Calculated properties

an isolated pair of neutral Fe and Sn atoms, lowest electronic state found, head-on collision, by centre-of-mass energy by scalar-relativistic MP2 (remark: not checked against measurements; less sure, as one determinant describes the pair poorly) => minimum approach distance at an energy of 1 eV 1.991 Å, minimum approach distance at an energy of 3 eV 1.843 Å, minimum approach distance at an energy of 10 eV 1.622 Å, minimum approach distance at an energy of 100 eV 1.104 Å, minimum approach distance at an energy of 300 eV 0.853 Å
vanadium–nickel neutral-atom pair in isolation, lowest electronic state found, head-on collision, by centre-of-mass energy by scalar-relativistic r2SCAN (remark: not checked against measurements) => minimum approach distance at an energy of 1000 eV 0.514 Å, minimum approach distance at an energy of 3000 eV 0.3543 Å
hydrogen–tin neutral-atom pair in isolation, lowest electronic state found, head-on collision, by centre-of-mass energy by scalar-relativistic ωB97M-V (remark: not checked against measurements) => minimum approach distance at an energy of 1 eV 1.231 Å, minimum approach distance at an energy of 3 eV 1.149 Å, minimum approach distance at an energy of 10 eV 0.981 Å, minimum approach distance at an energy of 30 eV 0.767 Å, minimum approach distance at an energy of 100 eV 0.527 Å, minimum approach distance at an energy of 300 eV 0.3547 Å
nitrogen–rhenium neutral-atom pair in isolation, lowest electronic state found, head-on collision, by centre-of-mass energy by scalar-relativistic ωB97M-V (remark: not checked against measurements; lacks spin-orbit coupling, which matters here) => minimum approach distance at an energy of 1 eV 1.309 Å, minimum approach distance at an energy of 3 eV 1.273 Å, minimum approach distance at an energy of 10 eV 1.185 Å, minimum approach distance at an energy of 30 eV 1.046 Å, minimum approach distance at an energy of 100 eV 0.851 Å